Computed values

crystal; symmetry; theory; remark; adsorption energy of S by r2SCAN [eV]
Ni₂Cu₅Sn₄Sb₄(311) surface; Cm; r²SCAN; -; -0.81
PtCu₈; P-1; r²SCAN; −1.31 eV and −1.46 eV on other faces; -1.51